Calculated properties

Within r2SCAN+rVV10, Bi2BaLi2 (P4/nmm, no. 129) is found to have a modulus of rigidity of 18 GPa and a Young's modulus (Y) of 46 GPa.

Within r2SCAN+U, V10BaO17 (C2/c, no. 15) is found to have a modulus of rigidity of 90 GPa and a Young's modulus (Y) of 230 GPa.

Within r2SCAN, Sn4NiSr (Cmcm, no. 63) is found to have a modulus of rigidity of 18 GPa and a Young's modulus (Y) of 48 GPa.

Within r2SCAN+U, W3Ca2O8 (Cm, no. 8) is found to have a modulus of rigidity of 61 GPa and a Young's modulus (Y) of 161 GPa.